Computed values

We ran PBE on Cu substituting for Mg (site 2 of 2) in Mg2AlNbO6 (R3) (1 in 8) and found that its lattice parameter a is 5.091 angstrom, its c-axis lattice parameter is 13.98 angstrom, its ⟨d⟩ from the doped site to its 6 NNs is 2.136 angstrom and its atomic volume change ΔΩ/Ω<sub>0</sub> is 0.058 %. We ran revTPSS on TiGe<sub>2</sub>O<sub>6</sub> (001) (C2, no. 5) (film thickness 17.6 Å) (remark: doubtful: it includes the strain energy of another functional's geometry) and found that its surface energy per unit area is 0.39 J/m2. We ran PBEsol on a (110) film of ScInN2 (about 9 Å thick ({100} on the underlying cubic axes), with Al for the outermost Sc) and found that its average nearest-neighbor distance ⟨d<sub>NN</sub>⟩ is 2.158 angstrom, its distance between the outermost atomic planes is 6.940 angstrom and its shortest interatomic distance between a substituted site and the remainder of the film is 1.936 angstrom. We ran vdW-DF on the (110) surface of 3C-SiC (F-43m) (4.6 Å film, hydrogen-capped) and found that its IP is 5.53 eV.